Task: estimate the PBEsol result for tetragonal SnHfO₄ [I4₁/a, #88].
Answer: lowest zone-center optical phonon frequency (negative if imaginary) -56.74 1/cm, average high-frequency dielectric constant 5.077, directionally averaged long-wavelength refractive index 2.253 and refractive index difference n_e − n_o -0.098

Task: estimate the PET-OMat-S (machine-learned potential) result for galena (lead(II) sulfide) (uniaxial strain ∥ [001]: -1.5%).
Answer: lowest zone-center optical phonon frequency (negative if imaginary) 39.34 1/cm

Q: What does PBEsol give for trigonal PtCuAl₂ [P3̄m1, #164]?
A: The lowest zone-center optical phonon frequency (negative if imaginary) is 131.7 1/cm.

Q: What does LDA give for tetragonal Tl₂ClBr [P4mm, #99]?
A: The lowest zone-center optical phonon frequency (negative if imaginary) is 17.99 1/cm.